Calculated properties

According to HSE06, the (101) facet of AgTa₂F₁₂ (space group P1̄) (2 F termination above F, from the bulk band edges) has an electron affinity of 7.51 eV. According to r2SCAN, the (0001) facet of potassium lutetium sulfide (KLuS₂) (space group R3̄m) (half a layer of K termination above S, from the bulk band edges) (remark: The ionisation energy lies outside the usual range, so it may be wrong) has an electron affinity of -0.93 eV.